DFT results

| formula | space group | functional | result |
|---|---|---|---|
| β-Mg2P2O7 | C2/m | HSE06 with spin-orbit coupling where it matters, at 300 K | hole density-of-states effective mass (HSE06) 2.96 m₀ |
| C3 Nb1 Ta2 | No. 71 | DFT-r2SCAN | calculated density 12.17 g cm⁻³; signed distance to the hull of all other phases (positive above) 13 meV/atom; cohesive energy 8.21 eV per atom; total DOS at the Fermi energy 0.31 per eV per atom |
| La11Ni4Zn9 | Cmmm | r2SCAN+rVV10 | mean atomic volume 23.5 Å³ per atom |
| La1 Mo1 O3 | No. 62 | r2SCAN+U+rVV10 | calculated density 7.04 g cm⁻³; signed distance to the hull of all other phases (positive above) -89 meV/atom |